| crystal | space group | theory | position of the strongest infrared absorption line [cm-1] | band strength A of the most intense infrared absorption [km/mol per formula unit] | total integrated infrared absorption intensity per unit volume [km/mol per Å³] | relative contribution of the strongest band to the total infrared intensity [%] | highest zone-centre vibrational wavenumber excluding the longitudinal-optical (LO) shift [cm-1] |
|---|---|---|---|---|---|---|---|
| RbAg2FeV2O8 | P-3 | r2SCAN+U | 729 | 6853 | 70.74 | 50 | 925 |